## SiHMe3 adsorbed on bare W(110), coverage 0.88 per nm², intact
r²SCAN+rVV10 results
remark: at best metastable, as a reacted form is lower in r2SCAN+rVV10
length of the shortest adsorbate-to-surface H-W bond: 2.32 Å
largest adsorption-induced change in C-H bond length: 0.022 Å